Computed values

Formula	Symmetry	System	Method	Remark	Result
Fe2O3	R-3c	(0001) surface, 8.9 Å film	DFT-PBE	doubtful	DOS near EF (about ±0.2 eV) 0.888 states/eV per atom; spin polarization near EF -70.53 %
In2Cd	-	film with its surfaces parallel to the (001) planes, ~8 Å slab cut parallel to {111} of the cubic parent structure, with Sn occupying the outermost In sites	DFT-PBEsol	doubtful: the k-mesh, or the interpolation on it, may be too coarse	DOS near EF (about ±0.2 eV) 0.778 states/eV per atom